First-principles data

orthorhombic PdIrSi2 (Pmc2_1, No. 26); PBEsol; density of states within about 0.2 eV of the Fermi level 0.205 states/eV per atom; shear modulus (Hill average) 89.63 GPa; Young's modulus (Hill average) 233.8 GPa; Poisson's ratio (Hill average) 0.304; longitudinal speed of sound in a polycrystal 5.569 km/s; transverse speed of sound in a polycrystal 2.953 km/s
Ni2Au3CuSn6 (P-31m), (11-20) surface, 10.7 Å film; AM05 (remark: doubtful); density of states within about 0.2 eV of the Fermi level 0.557 states/eV per atom
cubic SnIrHf (F-43m, No. 216), (110)-oriented surface, 6.7 Å film; r2SCAN+SOC; density of states within about 0.2 eV of the Fermi level 0.883 states/eV per atom
AgInSn3 (C2/m), (001) surface, 11.6 Å film; r2SCAN; density of states within about 0.2 eV of the Fermi level 0.376 states/eV per atom
tetragonal ZnCoHfSc (P4mm, No. 99), (110)-oriented surface, 6.7 Å film; r2SCAN; density of states within about 0.2 eV of the Fermi level 0.574 states/eV per atom; spin polarisation near the Fermi level 2.05 %; largest spin moment on one atom 1.450 μB
tetragonal Al4NiPtIr2 (P4mm, No. 99), (110)-oriented surface, 10.4 Å film; r2SCAN+rVV10; density of states within about 0.2 eV of the Fermi level 0.454 states/eV per atom
tetragonal Ag3AuY2 (P4mm, No. 99), (110)-oriented surface, 5.2 Å film; r2SCAN; density of states within about 0.2 eV of the Fermi level 0.857 states/eV per atom
tetragonal Sn2NiAuBa (P4/nmm, No. 129), (100)-oriented surface, 7.0 Å film; r2SCAN+rVV10; density of states within about 0.2 eV of the Fermi level 0.634 states/eV per atom